formula & space group & case & functional & calculated band gap [eV] & observed \\
\hline
Ca$_{2}$NCl & P6$_{3}$/mmc, hexagonal & - & hybrid DFT (HSE06) & 3.61 & - \\
Ag2Cu2TiTe4 & I-42m & -1.5% biaxial strain in the (001) plane & hybrid DFT (HSE06) & 1.63 & - \\
rock-salt PbTe & Fm-3m & - & hybrid DFT (HSE06) & 1.18 & band gap 0.3 eV (approximate) \\
Ca$_{3}$Ga$_{2}$O$_{6}$ & I4/mmm, tetragonal & - & DD-r2SCANH & 4.57 & - \\
Hg$_{4}$CdSSe$_{4}$ & Imm2, orthorhombic & - & DFT-PBEsol & 0.00 & - \\
CaAl$_{2}$B$_{2}$O$_{7}$ & R32, rhombohedral & 2 GPa & TASK & 7.65 & - \\
Ga$_{5}$N$_{3}$P$_{2}$ & R3m, rhombohedral & - & rev-vdW-DF2 & 0.00 & - \\
RbCu$_{3}$Se$_{2}$ & P$\bar{3}$m1, trigonal & - & DD-r2SCANH & 2.71 & - \\
cubic perovskite CaFeO$_{3}$ & - & lattice fixed to that of SrFeO$_{3}$ & MS-B86bl & 0.00 & - \\
GaAl$_{2}$BSb$_{4}$ & Pm, monoclinic & - & DD-r2SCANH & 0.78 & - \\
Sr$_{3}$MgO & Pm$\bar{3}$m, cubic & - & DFT (r2SCAN) & 0.00 & - \\
ordered Mg$_{0.5}$Hg$_{0.5}$O & R$\bar{3}$m, rhombohedral & uniaxially strained by -1.2% along [0001] & hybrid DFT (HSE06) & 3.21 & - \\